First-principles data

ordered In0.25Al0.75As in P-43m was studied in HSE06, where its net spin moment equals 0.00 Bohr magnetons per atom. Within r2SCAN, Li9Ag4 in Fmm2 is found to have a net spin moment of 0.00 Bohr magnetons per atom. Within rev-vdW-DF2, Ni2AsTe2 in P63/mmc is found to have a net spin moment of 0.00 Bohr magnetons per atom. Within r2SCAN, lanthanum yttrium oxide (LaYO3) in Ibca is found to have a net spin moment of 0.00 Bohr magnetons per atom. Within r2SCAN+rVV10, Ce3In in Pm-3m is found to have a net spin moment of 1.11 Bohr magnetons per atom. Zn2AsI in I-42d was studied in r2SCAN+rVV10, where its net spin moment equals 0.00 Bohr magnetons per atom. LaPt in Cmcm was studied in r2SCAN+rVV10, where its net spin moment equals 0.00 Bohr magnetons per atom. Within HSE06+D3, Zn3TeSe2 in Cc is found to have a net spin moment of 0.00 Bohr magnetons per atom. Within r2SCAN+rVV10, La3Pd4 in R-3 is found to have a net spin moment of 0.00 Bohr magnetons per atom. Within r2SCAN, Ba3Au3Zn in C2/m is found to have a net spin moment of 0.00 Bohr magnetons per atom. Within HSE06+D3, aluminum monosulfide (AlS) in R3m is found to have a net spin moment of 0.00 Bohr magnetons per atom. Mg2CdSe3 in Cc was studied in PBE0, where its net spin moment equals 0.00 Bohr magnetons per atom.